a free-standing (111) film of 6 cation layers cut from polar orthorhombic (Pca21) HfO2, polar axis c, 1×2 cell, with 2 × (OH⁻ added on the positive face and H⁺ added on the negative face), doped with 2 La for Hf and 1 O vacancy per 90 Å² cell, dopants in the middle layers
functional: r2SCAN+rVV10
remark: not checked against measurements
mean effective coordination number of La: 7.6
mean bond length of La: 2.447 Å
mean Bader charge of La: 2.13 e
shortest distance from La to La: 3.50 Å
shortest distance from La to O vacancy: 1.88 Å
mean change in the bond vectors far from the dopants: 0.08 Å

Pca2_1 ZrO2 (001) slab in vacuum (6 cation layers), P along [001], 1×2 supercell, 2 each of OH⁻ on the (+) polar surface and H⁺ on the (−) polar surface, Zr-site doping with 2 La plus 1 O vacancy per 53 Å² supercell, La in cation layer 1 counted from the (+) surface
functional: r2SCAN+rVV10
remark: not checked against measurements
mean effective coordination number of La: 6.1
mean bond length of La: 2.460 Å
mean Bader charge of La: 2.17 e
shortest distance from La to La: 3.71 Å
shortest distance from La to O vacancy: 2.25 Å
mean change in the bond vectors far from the dopants: 0.02 Å